rhombohedral ordered Sr0.5Ca0.5F2 (R-3m), Sr self-interstitial (Sr_i) | r²SCAN with HSE06 band edges (remark: further charges may be stable) | no. of unpaired e⁻ (charge +2) 0.00 | no. of unpaired e⁻ (charge +1) 1 | no. of unpaired e⁻ (charge 0) 0.00
monoclinic Sr8PtSi2O14 (C2), O-site vacancy (V_O), 4c lattice site at (0.04, 0.5, 0.76) in reduced coordinates | r²SCAN with HSE06 band edges (remark: further charges may be stable) | no. of unpaired e⁻ (charge +1) 1 | no. of unpaired e⁻ (charge 0) 0.00
orthorhombic ZnMoTeO6 (P2_12_12), substitutional F on the O site (F_O), 4c lattice site at (0.22, 0.67, 0.11) in reduced coordinates | r²SCAN+rVV10 with HSE06 band edges | no. of unpaired e⁻ (charge +1) 0.00 | no. of unpaired e⁻ (charge 0) 1 | no. of unpaired e⁻ (charge -1) 0.00
tetragonal Sr2ZnMoO6 (I4/m), Mo-site vacancy (V_Mo) | r²SCAN with HSE06 band edges | no. of unpaired e⁻ (charge -6) 0.00